Calculations on a neutral Ag-on-Cu antisite (AgCu) (8-fold site) in AlCu2Ag (space group P4mm) (simulation box of 32 atoms) with PBEsol yield an average DOS within approximately ±0.4 eV of the Fermi level of 0.267 states/eV per atom.

Calculations on SnInZr (space group Cmcm) with PBEsol yield an average DOS within approximately ±0.4 eV of the Fermi level of 0.482 states/eV per atom.

Calculations on substitutional Sn on the Ge site (Sn_{Ge}) in V7Ge (space group Pm-3) (substitution level 1/4) with HSE06 yield an average DOS within approximately ±0.4 eV of the Fermi level of 0.684 states/eV per atom.

Calculations on GaCoMn2 (space group F-43m) with PBEsol (remark: doubtful) yield an average DOS within approximately ±0.4 eV of the Fermi level of 0.524 states/eV per atom, a spin polarisation in the vicinity of the Fermi level of 56.02 % and a maximum local spin moment of 2.506 Bohr magnetons.